In<sub>3</sub>Ga<sub>3</sub>PAs<sub>5</sub> in No. 6, zinc at the indium position (ZnIn) (next to 2 As and 2 P), 1 in 6 by HSE06 (remark: doubtful: it includes the strain energy of another functional's geometry) → substitution energy E<sub>sub</sub> 0.9 eV
MnFe4CoNi2 in P2/m, neutral Mn-on-Co antisite, 32-atom cell by PBEsol (remark: doubtful) → density of electronic states g(E) within roughly 0.4 eV on either side of the Fermi level 1.135 states/eV per atom, degree of spin polarisation around E<sub>F</sub> -0.78 %, M<sub>tot</sub> per cell 29.14 μB, largest on-site spin moment 2.477 μB
Sr<sub>4</sub>Ag in No. 87, (001) surface, 4.0 Å film by HSE06 (remark: doubtful) → theoretical E<sub>g</sub> 0.3 eV
Hf<sub>3</sub>TiP<sub>5</sub> in No. 8 by PET-MAD-S 1.6 (machine-learned potential) → G<sub>Hill</sub> 80.97 GPa, E<sub>VRH</sub> 194.3 GPa, max. Γ phonon freq. (computed cell) 387.9 cm-1, mixing energy relative to Ti<sub>4</sub>P<sub>5</sub> and Hf<sub>4</sub>P<sub>5</sub> in the I4/m structure 4.129 meV/atom, ν<sub>H</sub> 0.200, longitudinal sound speed in the polycrystalline material 5.425 km/s
Mg<sub>3</sub>CdZn<sub>2</sub>Te<sub>6</sub> in No. 1, sulfur at the tellurium position (STe) (site 5 of 6), 1 in 24 by HSE06 → theoretical maximum gap around the Fermi energy 2.401 eV, theoretical ε(lowest unoccupied) − ε(highest occupied) 2.401 eV
CaMg<sub>5</sub>P<sub>4</sub> in No. 164, neutral phosphorus-site vacancy (VP) (next to 3 Ca and 4 Mg), 40-atom cell, from the pure elements by r²SCAN+D4 (remark: doubtful: it includes the strain energy of another functional's geometry) → E<sub>f</sub> 4.4 eV
Ca<sub>3</sub>LaPt<sub>8</sub> in No. 156 by MGGAC → density of electronic states g(E) within roughly 0.4 eV on either side of the Fermi level 0.515 states/eV per atom
Ru5CuAl6 in C2/m, Pb substituting for Al (next to 6 Al, 2 Cu and 6 Ru), 1 in 12 by HSE06 → substitution energy E<sub>sub</sub> 3.1 eV
wurtzite indium nitride in No. 186, lithium at the indium position (LiIn), 1 in 18 by LDA (remark: doubtful: it includes the strain energy of another functional's geometry) → substitution energy E<sub>sub</sub> 2.7 eV
AgCu8 in R-3, (0001) surface, 12.5 Å film by r2SCAN (remark: doubtful) → density of electronic states g(E) within roughly 0.2 eV on either side of the Fermi level 0.334 states/eV per atom
Au<sub>2</sub>AgZn in No. 123 by r²SCAN+D3(BJ) → density of electronic states g(E) within roughly 0.2 eV on either side of the Fermi level 0.255 states/eV per atom, mean Fermi speed 11.11 10⁵ m/s
BaCo<sub>2</sub>P<sub>2</sub>O<sub>8</sub> in No. 147, neutral phosphorus-site vacancy (VP), 39-atom cell, from the pure elements by HSE06 → E<sub>f</sub> 13.1 eV
TaIrCoAl in P4mm, Hf substituting for Ta, 1 in 8 by PBEsol → density of electronic states g(E) within roughly 0.4 eV on either side of the Fermi level 0.640 states/eV per atom
Hf<sub>5</sub>Ga<sub>2</sub>C<sub>3</sub> in No. 12, silicon at the carbon position (SiC) (site 2 of 2), 1 in 9 by r2SCAN → substitution energy E<sub>sub</sub> 3.3 eV
Ge<sub>2</sub>Si<sub>7</sub>C in No. 44, boron at the carbon position (BC), 1 in 5 by r2SCAN → a 3.712 angstrom, unit-cell parameter b 3.757 angstrom, cell length c 26.66 angstrom, mean distance between the dopant and its 4 nearest neighbours 2.194 angstrom, ΔV<sub>atom</sub>/V<sub>atom</sub> 0.516 %
ilmenite-type ZnGeO3 in R-3, Co substituting for Zn, 25% Co by r²SCAN+rVV10 → M<sub>tot</sub> per cell 3 μB, largest on-site spin moment 2.616 μB